boron interstitial at the coincident-site interface joining the tetragonal polymorph of WSi2(110) to the N-terminated TiN(111) face, most stable interstitial site, one solute atom per 0.71 nm², matched at 4:9 surface cells, rotated by 0.2°, TiN strained by 1.2% and 0.4% / DFT-r2SCAN (remark: not checked against measurements; an idealized interface, with no sites tried inside the TiN) / E_seg relative to a bulk WSi2 interstitial site (negative = bound): -2.51 eV